Calculated properties

| compound | case | functional | remark | result |
|---|---|---|---|---|
| non-crystalline InGaZnO$_{4}$ formed by cooling at 3 kelvin per picosecond | O atom (neighbours Ga at 1.82 Å (which has 4 O), In at 2.02 Å (4 O), Zn at 2.02 Å (5 O); 2.89 Å from the defect) at interstitial H (charge -1; as H on metal; nearest metals Zn at 1.6 Å, In at 1.8 Å, In at 3.4 Å, In at 3.4 Å and Zn at 3.4 Å) | HSE06 on r2SCAN geometries | such values missed their lab check; a learned potential made the glass; usually not the lowest form at this charge; includes a lasting rearrangement of the glass; the sign means little, as η is near 1 | nuclear quadrupole coupling constant C_Q of ¹⁷O -4.39 MHz; quadrupolar asymmetry 0.97 |
| amorphous SiO$_{2}$ surface with 4.1 fluorine atoms per square nanometer | etch step (*O)SiF3 + HF(g) + HF(g) → *OH + HF(g) + SiF4(g) (HF breaking the last Si-O back bond, with a second HF as the proton's relay; once the site has reacted with 1 HF), scission of the 1.61 Å bond at the Si with starting bonds Si-F 1.56, 1.57, 1.57 Å and Si-O 1.61 Å, in-plane cell area 1.45 nm² | rev-vdW-DF2//r2SCAN+rVV10 | r2SCAN+rVV10 missed its lab check on barriers; one patch of a glass that a learned potential made; one site of one small amorphous model; the surface is metastable, as it has a lower form | E$_{a}$ (from the adsorbed state) 0.67 eV; barrier height relative to the separated reactants 0.04 eV; E$_{a}$,rev (from adsorbed products) 0.88 eV; effective activation energy E$_{a}$,eff (largest rise from any state to any subsequent state, desorption included) 0.67 eV |